First-principles data

formula & symmetry & theory & result \\
\hline
BaY3Ir & P21/m, no. 11 & r²SCAN & nearest neighbours (Y–Ir) 2.85 Å; nearest neighbours (Ba–Y) 3.65 Å \\
Na6VBr6Cl2 & Fm-3m, no. 225 & r2SCAN+U+rVV10 & nearest neighbours (V–Br) 2.68 Å; nearest neighbours (Na–Cl) 2.88 Å \\
Y5Ru2Sb & I4/mcm, no. 140 & r²SCAN & nearest neighbours (Y–Ru) 2.88 Å; nearest neighbours (Y–Sb) 3.30 Å \\
La4ZnTe3 & Cmmm, no. 65 & r2SCAN+rVV10 & nearest neighbours (La–Zn) 3.12 Å; nearest neighbours (La–Te) 3.21 Å \\
NpH2Cl8 & C2/m & r2SCAN+rVV10 & nearest neighbours (H–Cl) 1.29 Å; nearest neighbours (Np–Cl) 2.44 Å \\
BaSr2Ge4 & Immm, no. 71 & r²SCAN & nearest neighbours (Ge–Ge) 2.58 Å; nearest neighbours (Sr–Ge) 3.26 Å; nearest neighbours (Ba–Ge) 3.51 Å \\
K2MnU2S6 & C2/m, no. 12 & r2SCAN+rVV10 & nearest neighbours (Mn–S) 2.60 Å; nearest neighbours (U–S) 2.70 Å; nearest neighbours (K–S) 3.16 Å \\
Mg2Au & Pnma, no. 62 & r²SCAN & nearest neighbours (Mg–Au) 2.73 Å \\
Bi3PS3 & P21/m & r2SCAN+rVV10 & nearest neighbours (Bi–S) 2.56 Å; nearest neighbours (Bi–P) 2.79 Å \\
Sc5Ga & Cm, no. 8 & r²SCAN & nearest neighbours (Sc–Ga) 2.83 Å \\
Cs2CaPuCl6 & Fm-3m & r2SCAN+rVV10 & nearest neighbours (Ca–Cl) 2.68 Å; nearest neighbours (Pu–Cl) 2.80 Å; nearest neighbours (Cs–Cl) 3.87 Å \\
Mg3Zn8Sn & P3m1, no. 156 & r²SCAN & nearest neighbours (Zn–Zn) 2.54 Å; nearest neighbours (Mg–Zn) 3.00 Å; nearest neighbours (Zn–Sn) 3.05 Å \\